Computed values

We ran r²SCAN on Au2MgGd2 (space group #127) and found that its magnetization M is 3.1 μ_B/atom.

We ran PBE on Mo9P (space group #83) and found that its magnetization M is 0.0 μ_B/atom.